crystal  space group  case  theory  remark  result
[Cu(C3H5NO2S)(H2O)3] in aqueous solution  -  square pyramidal, doublet, ligand bound by 1 amine N and 1 thiol S; ligand, in any protonation state: L-cysteinate  ωB97M-V/SMD//B3LYP-D4 with 12 explicit outer waters  -  sum of IAO charges on the outer-shell water molecules -0.05 e
monoclinic ZrO2  #14  point defect Os_Zr, net spin 2 μB at charge +2 and 3 μB at charge +1  DD-r2SCAN  a lower electronic state was found; the host also self-traps holes; such values missed their lab check  vertical luminescence energy for valence-band hole capture, initial defect charge +1 0.37 eV; vertical optical ionization energy, hole to the valence band, initial charge state +2 3.41 eV
gaseous RuO3F  -  name: fluorotrioxoruthenium  binary-encounter-Bethe (BEB) theory on Hartree-Fock orbitals with an ωB97M-V threshold  not checked against measurements; its ionization threshold is unsure; Hartree-Fock's electronic state may differ from DFT's  ⟨σ_ion v⟩ for Maxwellian electrons at kT_e = 2 eV 3.6e-17 m³/s; ⟨σ_ion v⟩ for Maxwellian electrons at kT_e = 3 eV 4.5e-16 m³/s; ⟨σ_ion v⟩ for Maxwellian electrons at kT_e = 5 eV 4.5e-15 m³/s; ⟨σ_ion v⟩ for Maxwellian electrons at kT_e = 10 eV 3.4e-14 m³/s
Si-Si bond cleavage in Si(OH)3-SiH2OH (a cluster model of silicon) by HF in aqueous solution  -  3 further explicit waters, etchant at 1 mol/L, associative path  DLPNO-CCSD(T)/CBS//B3LYP-D4 plus ωB97M-V/SMD solvation  this method missed its lab check  Gibbs energy ΔG of the post-reactive complex relative to the reactants at infinite separation (25 °C) -131.4 kJ/mol